formula & system & method & remark & isotropic ⁶⁹Ga hyperfine interaction A$_{iso}$ [MHz] & smallest-magnitude principal component of the ⁶⁹Ga HFC tensor [MHz] & intermediate-magnitude ⁶⁹Ga A-tensor principal component [MHz] & gallium-69 principal hyperfine parameter A of largest magnitude [MHz] \\
\hline
a-Ga$_{2}$O$_{3}$ & Ga atom (neighbours O at 1.85, 1.89, 1.90, 1.91 and 2.12 Å; nearest metal Ga at 2.85 Å; 4.37 Å from the defect) at an O vacancy holding one H (charge 0; as H on metal; the missing O was bonded to 3 Ga; nearest metals Ga at 1.5 Å, Ga at 1.7 Å, Ga at 2.7 Å, Ga at 2.8 Å and Ga at 3.4 Å) & r²SCAN & not checked against measurements; a learned potential made the glass; this method's Ga and In couplings were 30 to 70% too small in two measured radicals; the isotropic part lacks core polarization; this form is never the stable one in HSE06 & 67.2 & 64.5 & 64.8 & 72.4 \\